Computed values

Q: What does DFT-HSE06 give for a C atom (bonded to 3 Si at 1.78 to 1.79 Å; 2.1 Å from the defect's centre; 3.5 Å into the 4H-SiC from the interface) at a Si vacancy (charge -3; spin moment 1 μB; 5.3 Å into the 4H-SiC from the interface) in a stack of SiO2 on 4H-SiC(11-20) (remark: one small model of the interface)?
A: The intrinsic-atomic-orbital (IAO) charge of C (ground state) is -1.18 e.